{"compound": "beta-Si3N4(0001) surface", "space_group": "P6_3/m", "system": "4.4-Å-thick slab", "method": "vdW-DF-cx", "valence band maximum below the vacuum level [eV]": 5.83}
{"compound": "monoclinic Mg4Se3Te", "space_group": "Cm", "system": "neutral V_Mg defect (site 2 of 4), supercell of 32 atoms", "method": "PBEsol", "theoretical largest eigenvalue gap in the neighborhood of the Fermi level [eV]": 0.942, "theoretical energy separation between the highest filled and lowest empty states [eV]": 0.703}
{"compound": "tetragonal AlGaSb2", "space_group": "P-4m2", "method": "PBE+D3(BJ)", "B0 [GPa]": 53}
{"compound": "monoclinic Ge4SSeTe2", "space_group": "Pm", "system": "neutral Te_Se defect, pure-element reservoirs, 32-atom supercell", "method": "PW91", "remark": "doubtful: it includes the strain energy of another functional's geometry", "E_form [eV]": 0.32}
{"compound": "trigonal Si2CGe", "space_group": "P3m1", "system": "Sb_Ge defect, 1 out of 9", "method": "PBEsol", "DOS within ~0.4 eV of EF [states/eV per atom]": 0.258}
{"compound": "rhombohedral Sc2O3(0001) surface", "space_group": "R-3c", "system": "9.6-Å-thick slab", "method": "PBE", "surface energy σ [J m⁻²]": 1.22}
{"compound": "hcp Ni(10-10) surface", "system": "6.4-Å-thick slab", "method": "r2SCAN+rVV10", "DOS within ~0.2 eV of EF [states/eV per atom]": 1.446, "spin polarization ratio near the Fermi energy [%]": -82.43, "largest on-site spin moment [Bohr magnetons]": 0.831}
{"compound": "rhombohedral NbWS4", "space_group": "R3m", "system": "neutral V_W defect, supercell of 24 atoms", "method": "PBE+D3(BJ)", "DOS within ~0.4 eV of EF [states/eV per atom]": 0.650}